Simulation summary

Formula & Space group & Case & Functional & Remark & Result \\
\hline
amorphous Al$_{2}$O$_{3}$ network & - & one Ne atom, at one cell's lowest site, centred 2.51 Å from the nearest atom of the undisturbed glass, closest contact Ne to O 2.57 Å & r²SCAN+rVV10 & not checked against measurements; a learned potential made the glass & ΔE$_{sol}$ (free gas → dissolved state, negative if exothermic) 0.21 eV; zero-point vibrational energy (ZPVE) correction to the solution energy 0.03 eV \\
gas-phase reaction RuCpCl(CO)2 → RuCp(CO)2 + Cl & - & - & ωB97M-V//PBE0-D3(BJ) & not checked against measurements & bond dissociation enthalpy (BDE) at 298 K 328.2 kJ/mol; ΔG$_{rxn}$ at 298 K and 1 bar 287 kJ/mol; ΔG$_{rxn}$ at 500 K and 1 bar 258 kJ/mol; ΔG$_{rxn}$ at 700 K and 1 bar 229 kJ/mol \\
polar orthorhombic (Pca21) Hf0.5Zr0.5O2 with Gd on 6.25% of the cation sites, Ge on 3.12% of the cation sites and compensating vacancies on 1.56% of the O sites & - & stress-free, one quasi-random Zr15Hf14Gd2GeO63 cell, lowest unconstrained path found for polarization reversal in 32 formula units & r²SCAN+rVV10 & not checked against measurements & energy barrier for polarization reversal 29.8 meV per formula unit \\
the reaction CH3CH2CH2* → CH3CH2CH* + H* on Al-terminated RuAl(100) & - & - & r²SCAN+rVV10//rev-vdW-DF2 & not checked against measurements & energy of reaction with all species adsorbed separately 1.06 eV \\
amorphous HfO2 with 6.7 OH per nm² & - & 1,2,4-triazole adsorbed, 1.19 nm² cell & optB88-vdW//r²SCAN+rVV10 & not checked against measurements; one patch of a glass that a learned potential made & energy change on adsorption of the intact molecule (negative if bound) -1.49 eV \\
ZrAl & Cmcm & $\mathrm{Zr_{i}}$ center, having pushed one Al off its site & r²SCAN + dilute-defect thermodynamics & not checked against measurements; may depend on the cell's size & low-T effective defect formation energy, E$_{f}$^eff, for the on-stoichiometry crystal 3.65 eV \\
amorphous SiO$_{2}$ network & - & reaction Si-O + HBr → Si-Br + H-O of one molecule with one Si-O bond, at one 1.62 Å bond picked for a low product, with the attacked Si bonded to 4 O, and the leaving O to 2 Si at an angle of 143° to the bond & r²SCAN on r²SCAN+rVV10 geometries & the same calculation in r2SCAN+rVV10 missed its lab check on reaction energies; a learned potential made the glass & overall reaction energy from the free gas molecule and guest-free glass to the product (negative if downhill) -0.01 eV \\
the gas-phase dissociation AlF3(CO)⁻ → AlF2(CO)⁻ (as loosely held pieces) + F & - & - & ωB97M-V//ωB97X-D3(BJ) & not checked against measurements & dissociation energy (T = 0 K) 6.27 eV \\
conversion of adsorbed Mo(NH)Br$_{3}$ to adsorbed Mo(HBr)NBr$_{2}$ on Mo/N-terminated β-Mo$_{2}$N(001) & - & - & optB88-vdW//rev-vdW-DF2 & this method puts whole depositions too far uphill; the program warned about an electronic state; a bond is so stretched that an adsorbate may be little more than its pieces & energy of reaction with all species adsorbed separately 2.07 eV \\
organosilicate glass (SiCOH) with one methyl group to each Si (modelled as Si22C22O33H66) & - & reaction Si-O + HF → Si-F + H-O of one molecule with one Si-O bond, at one 1.63 Å bond picked as typical, with the attacked Si bonded to 3 O and 1 C, and the leaving O to 2 Si at an angle of 133° to the bond & r²SCAN+rVV10 & not checked against measurements; the glass is a bond-switching model & pre-reactive complex energy relative to the separated reactants (free molecule and empty glass) -0.29 eV \\
gas-phase dissociative ionization e⁻ + AlMe2(GeH3) → AlMe(GeH3)⁺ + CH3 + 2 e⁻ & - & - & CCSD(T)//ωB97X-D3(BJ) & not checked against measurements & reaction threshold energy from thermochemistry at 0 K 9.70 eV \\
isolated Mn atom on Ru(0001) precovered with 1 ML of fcc-site H & - & - & r²SCAN+rVV10 & - & shortest distance to an H atom at the most stable adsorption site 1.95 Å; adatom height at the lowest-energy site, relative to the outermost atom of the clean surface 1.05 Å; net atomic charge from Bader analysis at the most stable site 0.84 e; absolute Hirshfeld spin moment of the adatom at its most stable site 4.42 Bohr magnetons \\
a-InGaO (In:Ga = 3:1) & - & In atom (bonded to 6 O at 2.09 to 2.25 Å), defect-free, quenched sample 4 & LAK on r²SCAN geometries & such values missed their lab check, which had only other elements; a learned potential made the glass & nuclear quadrupole interaction constant C_Q(¹¹⁵In) 131 MHz \\
bare Co(0001) surface & - & reaction TiCl4 → TiCl3* + Cl*, 0.84 nm² cell & optB88-vdW//r²SCAN+rVV10 & not checked against measurements & reaction energy from the separated reactants to the adsorbed products -2.34 eV \\
silicon nitride wet-etch step in which H2O cleaves the Si-N bond of the model cluster Si(NHSiH$_{3}$)(OH)$_{2}$-NHSiH$_{3}$ in aqueous solution & - & 3 further explicit waters, in pure water, an alternative to the lowest path found, associative path & r²SCAN-D4/SMD//B3LYP-D4 & this method missed its lab check; ωB97M-V's Si-N barriers are far below those from measured etch rates & activation free energy at 25 °C (largest rise from the reactants or any earlier minimum) 85.8 kJ/mol \\
SiGe (F-43m) with In replacing 3.7% of the Si atoms (8.7×10²⁰ cm⁻³) & - & ordered alloy, periodic array of neutral dopants, at the undoped r2SCAN lattice, no spin-orbit coupling & LAK on r²SCAN geometries & not checked against measurements & retained spectral weight (unfolded band, Fermi surface) 69 %; site-projected band weight on In (Fermi surface) 11 %; projected weight of the undoped band on the atom to be replaced, at the Fermi surface 1.5 % \\
second transition state in the aqueous oxidation of the Si-H bond of SiHF2-H by H2O2 & - & 3 further explicit waters, etchant at 1 mol/L, multistep oxidation; at this point: Si-O forms, H-O forms, Si-H breaks, O-O breaks and H transfer & ωB97M-V/SMD//B3LYP-D4 & - & Wiberg index of the scissile Si–H bond to the leaving group 0.61; IAO charge on the central Si atom 1.53 e; IAO-derived partial atomic charge on the H being displaced -0.20 e; Wiberg bond order (WBO) of the forming silicon–oxygen bond 0.04 \\
reaction SiH3I* → SiH3* + I* on Si-terminated ZrSi2(021) (axes c < a < b) & - & - & harmonic transition-state theory on rev-vdW-DF2 & this method missed its lab check on barriers & log10 k$_{f}$(200 °C) in s⁻¹ 12.2; log10 k$_{f}$(300 °C) in s⁻¹ 12.2; log10 k$_{f}$(400 °C) in s⁻¹ 12.2; log10 of the backward rate constant in site⁻¹ s⁻¹ at 300 °C and unit coverages -3.3; log10 of the reactive uptake coefficient per gas-surface collision at T = 300 °C -0.1 \\
monoanion [Ru(OH)$_{5}$(H$_{2}$O)]⁻ in water solution & - & octahedral, triplet & B3LYP-D4/C-PCM with 12 explicit outer waters & - & average ruthenium–hydroxide bond distance 1.982 Å; Ru–water bond distance (avg.) 2.154 Å; ⟨n$_{HB}$⟩ donated to outer-shell waters 6; mean number of H-bonds accepted by the solute from the outer waters 8.7 \\
monoclinic (P21/c) Hf0.5Zr0.5O2 & - & clamped to the polar phase's (001) plane at -2% biaxial strain, in its own lowest orientation, one quasi-random Hf16Zr16O64 cell & r²SCAN & not checked against measurements & total energy relative to the ferroelectric orthorhombic (Pca2_1) film -46.6 meV per formula unit \\
wurtzite Al$_{0.67}$Sc$_{0.33}$N with 2.08% Ti on the cation sublattice and 2.08% C on the anion sublattice & - & stress-free, one quasi-random Al31Sc16TiCN47 cell & GGA-PBEsol & the same calculation in r2SCAN+rVV10 missed its lab check & thickness-mode electromechanical coupling coefficient kt² 25.7 % \\
gas-phase dissociation SiCl3(Me-amd)⁺ → SiCl2(Me-amd) + Cl⁺ & - & Me-amd: N,N'-dimethylacetamidinato & ωB97M-V//ωB97X-D3(BJ) & not checked against measurements & dissociation energy (T = 0 K) 9.21 eV \\
TiAl$_{3}$ & I4/mmm & $\mathrm{Ge_{Ti}}$ center, rich limits set by the pure elements or spontaneous vacancies, ignoring other compounds & RPBE on r²SCAN geometries & not checked against measurements & heat of solution of bulk germanium at the Ti-rich limit 2.60 eV; heat of solution of bulk germanium at the Al-rich limit 1.04 eV \\
(101)-oriented head-to-tail 90° domain wall in the Pca21 phase of Hf$_{0.75}$Zr$_{0.25}$O$_{2}$ & - & a twin that exchanges a and c, by the operation (c,-b,a), cations ordered with one Zr in each 12-atom cell & LDA on r²SCAN+rVV10 geometries & not checked against measurements & domain wall energy 620 mJ/m²; barrier for the whole wall to move one step, with oxygen staying in its cation tetrahedron 77.2 mJ/m² \\